Computed values

| Compound | Symmetry | System | Functional | Ionization energy [eV] | observed |
|---|---|---|---|---|---|
| orthorhombic lead aluminate(120) | Ama2, no. 40 | outermost layer half a layer of O, subsurface O and Al, from the bulk band edges | DFT-r2SCAN | 6.9 | - |
| monoclinic ordered AgBSe1.5S0.5(001) | C2, no. 5 | outermost layer half a layer of S, subsurface B, from the bulk band edges | DFT-HSE06 | 6.2 | - |
| tetragonal germanium disulfide(101) | I-42d, no. 122 | outermost layer half a layer of S, subsurface S and Ge, from the bulk band edges | DFT-HSE06 | 7.1 | - |
| tetragonal aluminum nitride(001) | P42/mnm, no. 136 | outermost layer AlN, subsurface AlN, from the bulk band edges | DFT-HSE06 | 6.6 | AlN (P63mc): ionisation energy = 9.5 eV (air-exposed epitaxial film, unchanged after sputter and anneal, synchrotron ARUPS) |
| piemontite (Ca2MnAl2Si3O12(OH)) | - | (10-1) surface, outermost layer half a layer of Al, subsurface O, from the bulk band edges | r2SCAN+U | 6.2 | - |
| orthorhombic BaZnS2(101) | Pnma, no. 62 | outermost layer Zn, subsurface Ba, from the bulk band edges | r2SCAN+rVV10 | 4.9 | - |
| tetragonal ordered Mg0.2Hg0.8Te(001) | I-4m2, no. 119 | outermost layer half a layer of Hg, subsurface Te, Hg, Te, Hg, Te and Hg, from the bulk band edges | DFT-HSE06 | 5.2 | - |
| triclinic Gd5Y11O24(-311) | P1, no. 1 | outermost layer 3 O, subsurface 3 O, 3 O, 3 O and Gd2Y4, from the bulk band edges | DFT-HSE06 | 6.7 | - |